Computed values

Within GAM, PdNiCo (space group Imm2, No. 44) is found to have a magnetic moment of 0.99 μB per atom.
VSnS2Te2 (space group P3m1) was studied in r2SCAN, where its magnetic moment equals 0.22 μB per atom.
MnInSn (space group I4mm) was studied in PBEsol, where its magnetic moment equals 1.15 μB per atom.
Within r²SCAN+rVV10, NiLaO₃ (space group R3̄c, No. 167) is found to have a magnetic moment of 0.20 μB per atom.
Pt2Fe5Pd (space group I4/mmm) was studied in HSE06 (remark: doubtful: it relaxed to a cell whose proportions differ from the given one's by over 8%), where its magnetic moment equals 2.19 μB per atom.
Fe₂MnSi (space group Fm3̄m, No. 225) (-0.75% uniaxial deformation along [001]) was studied in LDA, where its magnetic moment equals 0.75 μB per atom. In experiments on unstrained Fe2MnSi (L2_1, Fm-3m), the saturation moment per atom is 0.583 μB.
Within r²SCAN+SOC, L12 Pd₃Cr (remark: not the ground state) is found to have a magnetic moment of 0.79 μB per atom.
NbCoGa2 (space group P4/mmm) was studied in r2SCAN, where its magnetic moment equals 0.17 μB per atom.